Calculated properties

1. CCHCHCCCHO* → CCHCHCCCO* + H* on Mo(111): rev-vdW-DF2 (remark: not checked against measurements) reaction energy E_rxn, non-interacting separate adsorbates -0.27 eV
2. the reaction NH2* + O* → NH* + OH* on Ru(10-11): RPBE//rev-vdW-DF2 (remark: not checked against measurements) reaction energy E_rxn, non-interacting separate adsorbates 0.14 eV